1. zinc blende AlN co-doped with 4.17% Ca and 4.17% Zr on the cation sites, zero stress, one Al₄₄Ca₂Zr₂N₄₈ special quasirandom structure (SQS): PBEsol (remark: not checked against measurements) cell length a 4.435 Å
2. NaCl-type GaN with Sc substituting 25% of the cations, zero stress, one Ga₃₆Sc₁₂N₄₈ special quasirandom structure (SQS): r2SCAN+rVV10 cell length a 4.289 Å
3. polar orthorhombic (Pca21) HfO2 with Zr on 75% of the cation sites, with the dopants filling adjacent cation planes in turn, normal to the polar phase's c axis, stress-free, Zr24Hf8O64 cell: HSE06 cell length a 5.262 Å, unit-cell edge b 5.051 Å, lattice parameter c 5.078 Å
4. RP-phase Sr₂TiO₄ co-doped with 2 La at the Sr site and 2 Al at the Ti site per 4 f.u., lowest arrangement found, stress-free, space group Pmma, the ideal Ruddlesden-Popper cell's axes a ≤ b: r2SCAN+rVV10 (remark: not checked against measurements) a-axis length 3.794 Å, cell parameter along the b axis 3.794 Å, c 12.650 Å, volume per formula unit 91.07 Å³, avg. ∠M–X–M (X = anion linking MX₆ octahedra) 172.6 degrees, maximum deviation of the cell angles from 90° 0.1 degrees